Compound; Space group; Case; Functional; Remark; Result
Bi4SeTe5; R-3m; -; HISS; -; calculated lowest direct bandgap 0.833 eV
Ba2Sb; I4/mmm; -1% uniaxial deformation along [110]; r2SCAN; doubtful; N(E) within ~0.2 eV of E_F 0.462 states/eV per atom